Computed values

We ran PBEsol+DMFT on the Rh-In compound RhIn₂ in I4/mcm and found that its max. long-lived d moment (PM state) is 0.056 μB, its largest equal-time local magnetic moment of any d shell is 1.141 μB and its m*/m_band is 1.054.

We ran PBEsol+DMFT on CaF2-type nickel disilicide (biaxial ε_∥ = -1%, (001) plane) and found that its max. long-lived d moment (PM state) is 0.000 μB, its largest equal-time local magnetic moment of any d shell is 0.972 μB and its m*/m_band is 1.061.

When LaMn2Ga2 in I4/mmm is calculated with PBEsol+DMFT (remark: not the ground state), the max. long-lived d moment (PM state) is 3.585 μB and the largest equal-time local magnetic moment of any d shell is 3.730 μB.

We ran PBEsol+DMFT on the V-Pd compound VPd in Pmma (uniaxially strained by +0.75% along [100]) and found that its max. long-lived d moment (PM state) is 0.829 μB, its largest equal-time local magnetic moment of any d shell is 2.133 μB and its m*/m_band is 1.763.

When MnCaSrSeO₆ in I4̄ is calculated with PBEsol+DMFT (remark: not the ground state), the max. long-lived d moment (PM state) is 3.136 μB and the largest equal-time local magnetic moment of any d shell is 3.334 μB.

When the manganese zinc oxide MnZnO₂ in P4̄m2 is calculated with PBEsol+DMFT, the max. long-lived d moment (PM state) is 4.815 μB and the largest equal-time local magnetic moment of any d shell is 4.834 μB.

When NbTeS₄ in C2/m is calculated with PBEsol+DMFT, the max. long-lived d moment (PM state) is 0.447 μB, the largest equal-time local magnetic moment of any d shell is 1.726 μB and the m*/m_band is 1.347.

When the copper manganese zirconium sulfide Cu₂MnZrS₄ in Fmm2 is calculated with PBEsol+DMFT, the max. long-lived d moment (PM state) is 4.678 μB and the largest equal-time local magnetic moment of any d shell is 4.715 μB.

We ran PBEsol+DMFT on the silver rhodium sulfide AgRhS₂ in R3̄m and found that its max. long-lived d moment (PM state) is 0.019 μB and its largest equal-time local magnetic moment of any d shell is 1.161 μB.

When the Mg-Co-Al compound MgCo₃Al₂ in P4/mmm is calculated with PBEsol+DMFT, the max. long-lived d moment (PM state) is 0.120 μB, the largest equal-time local magnetic moment of any d shell is 1.325 μB and the m*/m_band is 1.410.

When tetragonal SRO in I4/mcm (biaxial ε_∥ = -0.5%, (110) plane) is calculated with PBEsol+DMFT, the max. long-lived d moment (PM state) is 1.163 μB, the largest equal-time local magnetic moment of any d shell is 1.831 μB and the m*/m_band is 2.489.

We ran PBEsol+DMFT on the Ti-Au-In compound TiAuIn in P6₃/mmc and found that its max. long-lived d moment (PM state) is 0.567 μB, its largest equal-time local magnetic moment of any d shell is 1.770 μB and its m*/m_band is 1.476.